First-principles data

Calculations on the initial uptake of bis(ethylcyclopentadienyl)ruthenium after the inhibitor methanesulfonic acid (100 Pa; a layer with a one-molecule gap in each cell wherever it stays, which leaves SiOCH with none) on bare Cu(111) versus methylated amorphous SiO2 (a model of SiOCH), with 2.8 Si-CH3 and 1.4 OH per nm² (precursor at 10 Pa) with transition-state theory on r²SCAN+rVV10 (no better than guessing on published processes) (remark: this method missed its lab check on sticking probabilities; first steps on ideal surfaces, not a film's selectivity; one patch of a glass that a learned potential made; the limits are for a further step that takes 1 s or no time; the slab may have a lower form; this approach missed its lab check on selectivity; uptake on Cu(111) is rough; uptake on SiOCH may be too high) yield a lower limit of log10 of the uptake-rate ratio Cu(111)/SiOCH at 150 °C of 4.5 and a maximum log10 ratio of uptake rates, Cu(111) over SiOCH, at 150 °C (upper bound) of 8.4.